Calculated properties

V_O–2F complex near the a-SiO2/β-Ga2O3(-201) interface, distance into β-Ga2O3 from interface 1: 1.0 Å
functional: DFT (r2SCAN)
remark: one site in one model; not checked against measurements
binding energy (positive if bound) relative to 2 separate atoms of interstitial F 5.7 Å into the amorphous SiO2 (Fermi level at the VBM of β-Ga2O3): 0.39 eV
binding energy (positive if bound) relative to 2 separate atoms of interstitial F 5.7 Å into the amorphous SiO2 (Fermi level at mid-gap of β-Ga2O3): 1.55 eV
binding energy (positive if bound) relative to 2 separate atoms of interstitial F 5.7 Å into the amorphous SiO2 (Fermi level at the CBM of β-Ga2O3): 1.08 eV